Calculated properties

| formula | symmetry | case | functional | remark | result |
|---|---|---|---|---|---|
| amorphous In2O3 | - | O atom (bonded to 4 In at 2.10 to 2.53 Å), quenched sample no. 6, free of defects | HSE06 on r2SCAN geometries | such values missed their lab check; a learned potential made the glass | electric quadrupole coupling constant C_Q of the O-17 nucleus 1.31 MHz |
| the aqueous equilibrium [Ce(H2O)8]³⁺ + C3H5O3⁻ ⇌ [Ce(C3H5O3)(H2O)7]²⁺ + H2O | - | ligand, in any protonation state: L-lactate | ωB97M-V/C-PCM//B3LYP-D4 with no outer waters | the same calculation in ωB97M-V/SMD missed its lab check | log10 of the association constant at 25 °C 14.6 |
| rhodium silicide | Pnma | Ar(i), other low-energy position, Ar in place of a host Si pushed off-site, Ar neighbors Rh ×6 and Si ×1, Ar offset 0.51 Å from the nearest regular Si lattice site | r2SCAN+rVV10 on rescaled r2SCAN geometries | not checked against measurements; the small cell strains the interstitial, raising its energy | energy relative to the most stable r2SCAN site (Ar with 4 Rh and 3 Si neighbors, host Si displaced off the lattice sites) excluding zero-point energy 0.15 eV |
| diamond:Bi (Fd-3m host, 1.56% Bi occupancy of the C sites, 2.8×10²¹ dopants per cm³) | - | periodic dopants in the neutral charge state, lattice vectors of the r2SCAN-relaxed undoped host, spin-orbit effects omitted | TASK on r2SCAN geometries | not checked against measurements | theoretical bandgap of the undoped material 4.302 eV |
| hydroxylated (010) face of beta-Ga2O3 bearing 5.8 terminal and 5.8 bridging OH groups per square nanometer | - | Hf atom (in C11H25HfN3; bonded to 3 N and 5 C, and to O of the surface) of reacted HfCp(NMe2)3 (turned into C11H25HfN3 (with H2 from the slab, on O)), θ = 0.73 nm⁻² | HSE06 ΔSCF on r2SCAN+rVV10 geometries | its lab check passed, but had no case like this; its calibration, in a metal, may not carry over; other products may be lower; less sure for a transition metal in a compound | Hf 4f7/2 BE (vs. E_vac of the adsorbate-free surface, one-point calibration to experiment) 21.15 eV |
| the intermediate in the aqueous cleavage of the Si-Cl bond of Si(SiH3)3-Cl (a cluster model of silicon after a halogen's etch) by HF | - | 4 further explicit waters, etchant at 1 mol/L, associative path; at this point: adduct | B3LYP-D4/C-PCM | - | internuclear distance of the scissile Si–Cl bond to the leaving group 2.641 Å; new-bond length d(Si–F) 1.764 Å; angle between the newly bound group and the leaving group at the reaction center 180 ° |
| amorphous Ga-Zn oxide (Ga:Zn = 5:1) | - | Ga atom (bonded to 4 O; 3.69 Å from the defect) at an O vacancy (charge 0; the missing O was bonded to 3 Ga; nearest metals Ga at 1.4 Å, Ga at 1.6 Å, Ga at 2.6 Å, Ga at 3.3 Å and Ga at 3.3 Å) | LAK on r2SCAN geometries | such values missed their lab check; a learned potential made the glass; includes a lasting rearrangement of the glass | ⁷¹Ga quadrupolar coupling constant C_Q -17.4 MHz |
| bare Ti(0001) surface | - | ordered monolayer of the carboxylic acid C9H18O2 (R-COOH → RCOO* + ½ H2, R = octyl), 3.85 molecules/nm², 2 per cell | rev-vdW-DF2 | this kind of calculation missed its lab check; r2SCAN+rVV10's magnetism here may be an artefact; such tilts were far too large; a carboxylate has bent over, and binds through its carbon too; without spin, though the layer may be magnetic | avg. tail tilt vs. surface normal 46 ° |
| Nb4N3 | I4/mmm | vacancy-mediated migration of iridium, substituting for Nb, as a complex with a vacant Nb site | optB86b-vdW on r2SCAN geometries | the same calculation in r2SCAN missed its lab check | Ea for diffusion at constant cv 2.98 eV |
| reaction 6 MoF5(g) → Mo(s) + 5 MoF6(g) | - | - | CCSD(T) with measured sublimation enthalpies | - | reaction enthalpy ΔH at T = 298 K -1.30 eV |
| zinc-blende gallium arsenide | F-43m | Zn(Ga)-v(As) associate, charge +1, spin 1/2, about Cs symmetry, nucleus: Ga with 3 As at 2.40 to 2.41 Å, 4.24 Å from the atom with the most spin, mean of 2 alike | DD-PBE0 on HSE06 geometries | this charge is never the stable one; the isotropic part lacks core polarization | isotropic hf interaction constant a of ⁶⁹Ga 22.2 MHz; Ga-69 dipolar hyperfine constant A_dip (A∥ = A_iso + 2A_dip) 16.0 MHz |
| 4H-silicon carbide | P63mc | Mg(Si)-P(Si) associate, 4H polytype, charge 0, spin 1/2, on the quasi-cubic site of Si and the quasi-cubic site of Si, about C1 symmetry, nucleus: Si with 4 C at 1.85 to 1.91 Å, 1.85 Å from the atom with the most spin | r2SCAN on HSE06 geometries | the isotropic part lacks core polarization | ²⁹Si Fermi contact term 27.3 MHz; ²⁹Si dipolar hyperfine coupling T (A∥ = a_iso + 2T) 0.69 MHz |
| reaction Si2Cl6* → 2 SiCl3* on Si-terminated tetragonal MoSi2(112) precovered with 1.8 C6H6 per nm² | - | in-plane cell area 1.65 nm² | harmonic transition-state theory on optB88-vdW//rev-vdW-DF2 | the same calculation in rev-vdW-DF2 missed its lab check on clean surfaces' barriers; only an estimate, as no saddle converged; may be too fast, as any rise to the separated fragments isn't counted; further bonds break past the saddle | log10 of the forward rate coefficient in s⁻¹ at 200 °C 1.0; log10 of the forward rate coefficient in s⁻¹ at 300 °C 2.9; log10 of the forward rate coefficient in s⁻¹ at 400 °C 4.3; common logarithm of the reaction probability per surface collision from the gas phase at 300 °C, layer blocking not included -5.9 |
| α-Al2O3 | R-3c | interstitial W, net spin 1 μB at charge +1 and 0 μB at charge 0 | HISS | such values missed their lab check | vertical emission energy for radiative capture of an electron by the defect in charge state +1 1.25 eV; vertical photoionisation energy for electron release from charge state 0 3.53 eV; vertical emission energy for radiative capture of a hole by the defect in charge state 0 5.92 eV; vertical hole photoionization energy of the defect in charge state +1 8.19 eV |
| amorphous In-Ga-Zn-O (In:Ga:Zn = 2:3:1) | - | Ga atom (bonded to 4 O; 3.37 Å from the defect) at an O vacancy with one H 3.0 Å away (charge -1; as H on metal; the missing O was bonded to 2 Ga and 1 Zn; the metals nearest to the vacant site are Zn at 1.8 Å, In at 2.0 Å, In at 2.5 Å, Ga at 3.3 Å and Ga at 3.5 Å) | DFT (r2SCAN) | such values missed their lab check; a learned potential made the glass; metals trap two of the electrons, and in HSE06 such forms are almost never as stable as charge +1; includes a lasting rearrangement of the glass | ⁷¹Ga quadrupolar coupling constant C_Q 12.9 MHz; quadrupole asymmetry parameter η 0.65 |
| HfO2 in the orthorhombic Pbcn structure with 6.25% Ba and 12.5% Nb substitution on the cation sublattice | - | stress-free, Hf26Nb4Ba2O64 SQS supercell, one configuration | DFT (PBEsol) | not checked against measurements | energy difference from the polar Pca2_1 phase, E − E(Pca2_1) -7.2 meV per formula unit |
| amorphous Na2Si2O5 | - | reaction Na-O + NH3 → Na-NH2 + H-O of one molecule with one Na-O bond, at one 2.33 Å bond picked as typical, with the attacked Na bonded to 5 O, and the leaving O to 1 Si and 3 Na at angles of 94°, 101° and 113° to the bond | r2SCAN+rVV10 | barely checked against measurements; a learned potential made the glass; other bonds change too; probably about 0.2 eV too low, to judge by coupled cluster on molecules; the search is unsure in glasses with a metal; the attacked bond doesn't fully break | transition-state energy relative to the gas-phase molecule and pristine glass 1.79 eV; barrier to reaction from the molecule's energetically most favourable state beside the bond 2.14 eV |
| gas-phase dissociative ionization e⁻ + LaPhCl2 → LaPhCl⁺ + Cl + 2 e⁻ | - | - | CCSD(T)//ωB97X-D3(BJ) | not checked against measurements | thermodynamic energy threshold E_thr at 0 K 10.58 eV |
| zirconium nitride | Fm-3m | uniaxial tension along [100] superimposed on a constant hydrostatic pressure of 4 GPa, other stress components relaxed, stress and strain relative to the hydrostatic state | DFT (r2SCAN) | past the first instability in r2SCAN | transverse strain perpendicular to the loading direction and to [010] at 10% tensile strain -1.4 %; transverse strain perpendicular to the loading direction and to [010] at 12.5% tensile strain -1.7 %; transverse strain perpendicular to the loading direction and to [010] at 15% tensile strain -2.1 %; transverse strain perpendicular to the loading direction and to [010] at 17.5% tensile strain -2.4 % |
| added Co atom in a-SrTiO3 | - | charge state +1, averaged over the lowest-energy site in each cell | DFT (r2SCAN) | a learned potential made the glass | Bader partial charge of cobalt 0.79 e; total magnetisation 2 μ_B |
| zinc-blende AlAs | F-43m | Zn on Al's site, charge -1, atom: As with 3 Al at 2.43 Å and 1 Zn at 2.46 Å, 2.5 Å from the defect | r2SCAN ΔSCF | such values missed their lab check; one k-point can split like atoms by about 0.3 eV | ΔEB(As 3d) relative to the perfect crystal -0.64 eV; initial-state As 3d binding-energy shift with respect to the pristine crystal -0.61 eV; screening contribution to the As 3d binding-energy shift with respect to the pristine crystal -0.03 eV |
| bare (-111) surface of monoclinic HfO2 | - | surface Hf atom (bonded to 6 O, and to O of the adsorbate; 0.9 Å below the adsorbate-free surface's top heavy atom; one of 2 alike) beside intact adsorbed CoCp(CO)2, θ = 0.76 nm⁻² | HSE06 ΔSCF on r2SCAN+rVV10 geometries | its lab check passed, but had no case like this; less sure, as electrons probably drifted into a level that the hole pulls down; less sure for a transition metal in a compound | hafnium 4f7/2 core-electron binding energy shift (ΔCEBE) from the same level in the substrate 0.07 eV |
| amorphous HfF4 | - | ligand transfer F* + Ga(CH3)3 → CH3* + GaF(CH3)2, which hands CH3 to a top Hf atom (originally bonded to 6 F), surface area of 1.39 nm² per cell | r2SCAN+rVV10 | one site of one small amorphous model | Bader atomic charge of the reacting fluorine atom in the transition-state structure -0.75 e; Bader atomic charge of the reacting hafnium atom in the transition-state structure 2.81 e; Bader atomic charge of the reacting gallium atom in the transition-state structure 1.46 e; Bader atomic charge of the reacting carbon atom in the transition-state structure -0.56 e |
| gaseous NbCl4(OiPr) | - | name: tetrachloro(isopropoxo)niobium | binary-encounter-Bethe (BEB) theory on Hartree-Fock orbitals with an ωB97M-V threshold | not checked against measurements | maximum total electron-impact ionization cross section 24.1 Å²; energy of the electron-impact ionisation cross-section maximum 76 eV |